Simulation summary

formula & symmetry & theory & result \\
\hline
C8H10Br3Cu2NO2 & P-1 & HSE06 hybrid DFT & computed bandgap 1.38 eV \\
PbUNbO$_6$ & P$\bar{3}$1c & r2SCAN+U & effective density of states in the valence band at room temperature 1.8e+20 per cm³; VB1–VB2 splitting in the spin channel of the VBM 0.00 eV; separation of the valence-band edges of the two spin channels 0.48 eV \\